DFT results

Mo1 O4 Sr2 (space group Fmmm, no. 69) was studied in MACE-MPA-0 (machine-learned potential), where its atomic volume equals 14.8 Å^3/atom.